Computed values

## monoclinic Au8In2Mg (C2/m, no. 12)
HSE06 hybrid DFT results
calculated bandgap: 0.00 eV

## orthorhombic ordered Cd0.5Zn0.5O (Pna21, no. 33)
r2SCAN meta-GGA results
calculated bandgap: 0.48 eV

## orthorhombic CuO4PtRb2 (Amm2, no. 38)
HSE06 hybrid DFT results
calculated bandgap: 1.48 eV

## K2Sc2ZrS6 (C2/m)
HSE06 hybrid DFT results
calculated bandgap: 2.46 eV

## hexagonal CaGe2Pd4Y (P-6m2, no. 187)
r2SCAN meta-GGA results
calculated bandgap: 0.00 eV

## triclinic Ag2InSn2 (P-1, no. 2)
HSE06 hybrid DFT results
calculated bandgap: 0.00 eV

## orthorhombic C4H7GaO8 (Ibam, no. 72)
r2SCAN+rVV10 results
calculated bandgap: 5.13 eV

## orthorhombic Pd6RhZn5 (Cmmm, no. 65)
r2SCAN meta-GGA results
calculated bandgap: 0.00 eV

## orthorhombic AcLiN4Th2 (Cmcm, no. 63)
HSE06 hybrid DFT results
calculated bandgap: 1.49 eV

## Sr5Pt2In (I4/mcm)
r2SCAN meta-GGA results
calculated bandgap: 0.00 eV

## trigonal Br6CuRb2Rh (P-3m1, no. 164)
HSE06 hybrid DFT results
calculated bandgap: 1.59 eV

## rhombohedral F6WZn (R-3, no. 148)
HSE06 hybrid DFT results
calculated bandgap: 2.07 eV

## tetragonal Br6GeIn2Sn (P4mm, no. 99)
HSE06 hybrid DFT results
calculated bandgap: 1.00 eV

## C30H18O6 (P-1)
HSE06 hybrid DFT results
calculated bandgap: 2.95 eV

## tetragonal Au2PtY (I-4m2, no. 119)
r2SCAN meta-GGA results
calculated bandgap: 0.00 eV

## tetragonal O4SiTh (I41/amd, no. 141)
HSE06 hybrid DFT results
calculated bandgap: 6.92 eV

## triclinic C14H9ClN2O2S (P-1, no. 2)
HSE06 hybrid DFT results
calculated bandgap: 3.01 eV

## triclinic C15H18O2 (P-1, no. 2)
HSE06 hybrid DFT results
calculated bandgap: 3.52 eV

## orthorhombic CaHNi2P (Cmcm, no. 63)
HSE06 hybrid DFT results
calculated bandgap: 0.00 eV

## trigonal AlGe2MgY (P3m1, no. 156)
HSE06 hybrid DFT results
calculated bandgap: 0.00 eV

## cubic O7Pb2Tb2 (Fd-3m, no. 227)
HSE06 hybrid DFT results
remark: 4f levels left out
calculated bandgap: 2.29 eV

## Co6AuP4 (P-6m2)
r2SCAN meta-GGA results
calculated bandgap: 0.00 eV

## Hf2Ni2GaSb (I-42d)
HSE06 hybrid DFT results
calculated bandgap: 0.56 eV

## triclinic Li2SnSe3·7H2O (P-1, no. 2)
HSE06 hybrid DFT results
calculated bandgap: 2.99 eV

## cubic AgNp3O12Rb4 (Im-3m, no. 229)
HSE06 hybrid DFT results
calculated bandgap: 2.51 eV

## Fr2TeS2 (Cmc21)
HSE06 hybrid DFT results
calculated bandgap: 2.12 eV

## CsPbMoF6 (Imma)
HSE06 hybrid DFT results
calculated bandgap: 3.22 eV

## tetragonal MoTaZr2 (P4mm, no. 99)
r2SCAN meta-GGA results
calculated bandgap: 0.00 eV

## orthorhombic BaCl8Pb2Tl (Pmmm, no. 47)
HSE06 hybrid DFT results
calculated bandgap: 0.81 eV

## NiCo2F6 (P42/mnm)
HSE06 hybrid DFT results
calculated bandgap: 5.11 eV

## Cm3AsS5Cl2 (Cc)
r2SCAN meta-GGA results
calculated bandgap: 2.38 eV

## tetragonal CuHPY (P4/nmm, no. 129)
HSE06 hybrid DFT results
calculated bandgap: 0.00 eV